Simulation summary

r2SCAN+rVV10 gives a surface Ti atom (bonded to 5 O, and to O of the adsorbate; 1.3 Å below the adsorbate-free surface's top heavy atom; one of 2 alike) beside reacted hexafluoroacetylacetone (enol) (split into C5HF6O2 (on Ti) and H (on O)) on bare rutile TiO2(110) (coverage 0.87 per nm²) (remark: other products may be lower) a smallest bond length d(Ti–O) of 1.93 angstrom, a maximum bond distance r_max(Ti–O) of 1.96 angstrom and an interatomic distance of the Ti-O bond (substrate to adsorbate) of 2.04 angstrom.